DFT results

The (10-2) surface plane of Tm2OS2 (P2_1/c) (top layer S, then Tm) was studied in r2SCAN meta-GGA, where its surface energy γ equals 0.8 J/m2. The (100) surface of NaY(BH4)4 (C2221) (ending in half a plane of H over 2 H (out of B2H2), 2 B (out of B2H2), 2 H, half a plane of H and 2 H) was studied in r2SCAN meta-GGA, where its surface energy γ equals 0.1 J/m2. Within r2SCAN meta-GGA, the (11-21) surface of TaGe2 (P6222) (ending in TaGe2 over TaGe2 and TaGe2) is found to have a surface energy γ of 1.5 J/m2. Within r2SCAN meta-GGA, the (001) surface plane of NbCrP (Pnma) (top layer Cr, then P) is found to have a surface energy γ of 2.1 J/m2. Within r2SCAN meta-GGA, the (100) surface plane of beryllium telluride (F-43m) (top layer half a layer of Be, then Te) is found to have a surface energy γ of 0.8 J/m2. The (010) surface plane of phosphorus nitride imide (P2_12_12_1) (top layer H, then N and N) was studied in r2SCAN meta-GGA, where its surface energy γ equals 1.6 J/m2. Within r2SCAN meta-GGA, the (100) surface plane of SrZn2Sn2 (P2_1/m) (top layer Sn, then SrZnSn) is found to have a surface energy γ of 0.7 J/m2. The (001) surface plane of SrAgGa6 (P4/mmm) (top layer half a layer of Sr, then Ga) was studied in r2SCAN meta-GGA, where its surface energy γ equals 1.1 J/m2. The (0001) surface plane of CaAu3Al7 (R-3c) (top layer half a layer of Ca, then 3 Al) was studied in r2SCAN meta-GGA, where its surface energy γ equals 1.4 J/m2. Within r2SCAN meta-GGA, the (001) surface plane of SrCu2F8 (I422) (top layer half a layer of Cu, then 4 F) is found to have a surface energy γ of 0.4 J/m2. Within r2SCAN meta-GGA, the (010) surface plane of Ruddlesden–Popper La4Co3O10 (P2_1/c) (top layer half a layer of O, then O, pattern: 1 of 2 that end so) is found to have a surface energy γ of 1.2 J/m2. Within r2SCAN meta-GGA, the (001) surface of Ti5NbPt2 (P-4m2) (ending in half a plane of Ti over Ti2Pt) is found to have a surface energy γ of 2.4 J/m2. Within r²SCAN+rVV10, the (100) surface plane of La4GeAsSe2 (P2/m) (top layer half a layer of Se, then 2 La) is found to have a surface energy γ of 1.2 J/m2. The (100) surface plane of LaAg2In (Fm-3m) (top layer half a layer of Ag, then LaIn) was studied in r2SCAN meta-GGA, where its surface energy γ equals 1.0 J/m2. The (001) surface plane of Ca2Zn3Si (Fmmm) (top layer half a layer of Ca, then ZnSi) was studied in r2SCAN meta-GGA, where its surface energy γ equals 1.2 J/m2. Within r2SCAN meta-GGA, the (100) surface of Ba3Bi2(PO4)4 (C2/c) (ending in Ba over O) is found to have a surface energy γ of 0.5 J/m2.